Task: estimate the hybrid DFT (HSE06) result for stannite-type HgCu2GeS4 (under biaxial strain of +1% in the (110) plane).
Answer: calculated band gap 1.2 eV
When unstrained HgCu2GeS4 (high-temperature orthorhombic, Pmn21) is measured, the band gap is 1.6 eV.

Task: estimate the hybrid DFT (HSE06) result for Ag2BaSi2 (space group I4/mmm, No. 139).
Answer: calculated band gap 0.0 eV